## wurtzite GaN, Al-vacancy pair (AlGa–VGa), charge -1, spin 1, about C1 symmetry, nucleus: Ga with 4 N at 1.92 to 1.96 Å, 1.92 Å from the atom with the most spin, the highest in isotropic coupling's size of 3 such
r2SCAN on HSE06 geometries results
nuclear quadrupole coupling constant (NQCC) of gallium-69: 11.1 MHz
spin density integrated over the atom's Voronoi cell: -0.006 electrons